DFT results

| Formula | Symmetry | Functional | Result |
|---|---|---|---|
| In5S5Br | Pmn21 | r2SCAN | rms displacement at 298 K (In, a) 0.141 Å; rms displacement at 298 K (In, b) 0.147 Å; rms displacement at 298 K (In, c) 0.147 Å; rms displacement at 298 K (S, a) 0.104 Å; rms displacement at 298 K (S, b) 0.119 Å; rms displacement at 298 K (S, c) 0.118 Å |
| AgCuCrF6 | C2/c | r2SCAN+U | rms displacement at 298 K (Cr, a) 0.101 Å; rms displacement at 298 K (Cr, b) 0.097 Å; rms displacement at 298 K (Cr, c) 0.127 Å; rms displacement at 298 K (F, a) 0.136 Å; rms displacement at 298 K (F, b) 0.133 Å; rms displacement at 298 K (F, c) 0.157 Å |
| Mg2OSe | Pmmn | r2SCAN | rms displacement at 298 K (Mg, a) 0.092 Å; rms displacement at 298 K (Mg, b) 0.081 Å; rms displacement at 298 K (Mg, c) 0.096 Å; rms displacement at 298 K (O, a) 0.078 Å; rms displacement at 298 K (O, b) 0.066 Å; rms displacement at 298 K (O, c) 0.078 Å |
| Ti3Ni4Sb4 | I-42m | r2SCAN | rms displacement at 298 K (Ti, c) 0.067 Å; rms displacement at 298 K (Ti, perpendicular to c) 0.066 Å; rms displacement at 298 K (Ni, c) 0.070 Å; rms displacement at 298 K (Ni, perpendicular to c) 0.069 Å; rms displacement at 298 K (Sb, c) 0.068 Å; rms displacement at 298 K (Sb, perpendicular to c) 0.068 Å |
| MgFeV(P2O7)2 | P1 | r2SCAN+U | rms displacement at 298 K (Mg, a) 0.096 Å; rms displacement at 298 K (Mg, b) 0.086 Å; rms displacement at 298 K (Mg, c) 0.088 Å; rms displacement at 298 K (Fe, a) 0.073 Å; rms displacement at 298 K (Fe, b) 0.074 Å; rms displacement at 298 K (Fe, c) 0.076 Å |
| RbK(NO3)2 | C2/c | r2SCAN | rms displacement at 298 K (N, a) 0.173 Å; rms displacement at 298 K (N, b) 0.182 Å; rms displacement at 298 K (N, c) 0.176 Å; rms displacement at 298 K (O, a) 0.228 Å; rms displacement at 298 K (O, b) 0.204 Å; rms displacement at 298 K (O, c) 0.233 Å |
| Ag2SiTe3 | Cmc21 | r2SCAN+rVV10 | rms displacement at 298 K (Ag, a) 0.196 Å; rms displacement at 298 K (Ag, b) 0.202 Å; rms displacement at 298 K (Ag, c) 0.189 Å; rms displacement at 298 K (Si, a) 0.119 Å; rms displacement at 298 K (Si, b) 0.121 Å; rms displacement at 298 K (Si, c) 0.116 Å |
| calcium zirconate | R3c | r2SCAN | rms displacement at 298 K (Ca, c) 0.088 Å; rms displacement at 298 K (Ca, perpendicular to c) 0.077 Å; rms displacement at 298 K (Zr, c) 0.061 Å; rms displacement at 298 K (Zr, perpendicular to c) 0.058 Å; rms displacement at 298 K (O, c) 0.086 Å; rms displacement at 298 K (O, perpendicular to c) 0.079 Å |
| ordered Mg0.25Hg0.5Cd0.25Te | I-42m | r2SCAN+rVV10 | rms displacement at 298 K (Mg, c) 0.150 Å; rms displacement at 298 K (Mg, perpendicular to c) 0.154 Å; rms displacement at 298 K (Hg, c) 0.209 Å; rms displacement at 298 K (Hg, perpendicular to c) 0.189 Å; rms displacement at 298 K (Cd, c) 0.159 Å; rms displacement at 298 K (Cd, perpendicular to c) 0.168 Å |
| nordenskiöldine (CaSn(BO3)2) | - | r2SCAN | rms displacement at 298 K (O, c) 0.095 Å; rms displacement at 298 K (O, perpendicular to c) 0.075 Å |
| IrGeP | Pmn21 | r2SCAN | rms displacement at 298 K (Ir, a) 0.049 Å; rms displacement at 298 K (Ir, b) 0.051 Å; rms displacement at 298 K (Ir, c) 0.050 Å; rms displacement at 298 K (Ge, a) 0.069 Å; rms displacement at 298 K (Ge, b) 0.057 Å; rms displacement at 298 K (Ge, c) 0.059 Å |
| ordered Zr0.5Ti0.5S2 | C2/m | r2SCAN+rVV10 | rms displacement at 298 K (Zr, a) 0.135 Å; rms displacement at 298 K (Zr, b) 0.075 Å; rms displacement at 298 K (Zr, c) 0.099 Å; rms displacement at 298 K (Ti, a) 0.128 Å; rms displacement at 298 K (Ti, b) 0.128 Å; rms displacement at 298 K (Ti, c) 0.102 Å |